Calculated properties

When an isolated W adatom on strained Au(111) (in-plane ε_xx = ε_yy = −3%) is calculated with transition-state theory on PBEsol with r2SCAN+rVV10's prefactor (remark: not checked against measurements; the adatom is metastable, as it's lower once it enters or rearranges the surface), the jump rate per path along the easiest diffusion direction at 25 °C is 4.9e+10 s⁻¹. We ran r2SCAN+rVV10 on a gain peak (mostly the Si-H stretch of SiH bonded to three Si) in the infrared difference spectrum (after less before, reacting groups only, field normal to the surface, 20 cm-1 line width) of the step SiH2Cl2(g) → SiHCl2* + H* (at an adatom and the nearest rest atom (bare Si and bare Si)) on clean Si(111)-2×2 with adatoms (1.5 nm² cell) (remark: the product may have lower forms) and found that its harmonic wavenumber is 2158 cm^-1. We ran r2SCAN on the (101) surface of ZrO2 in P42/nmc (tetragonal structure, 17.8 Å slab, cut between atomic planes 1.17 Å apart, with O outermost on both sides, reconstructed in a cell of 3.60 × 12.70 Å, for the O atom 1.57 Å below the outermost atom) and found that its partial charge from Bader analysis is -1.33 e and its d_min(O-Zr) is 1.992 Å. When the band of the Hf-O stretch of O bonded to Hf and Mo (mixed with the antisymmetric Hf-O stretch of O bonded to three Hf and Mo; Mo-O stretch of O bonded to three Hf and Mo; one mode per cell) at the reacting site after the step O-H* + MoO2Cl2 → O-MoO2Cl* + HCl on hydroxylated m-HfO2(-111) (2.3 terminal OH and 2.3 μ-OH per nm²) (1.3 nm² supercell) is calculated with r2SCAN+rVV10 (remark: such values missed their lab check in r2SCAN+rVV10; the product may have lower forms), the harmonic wavenumber is 509 cm^-1 and the harmonic frequency with H replaced by D is 511 cm^-1.